DFT results

rSCAN run on ordered CdS0.5Se0.5 (space group #187) (remark: doubtful: it includes the strain energy of another functional's geometry) finished: enthalpy of formation = -0.63 eV per atom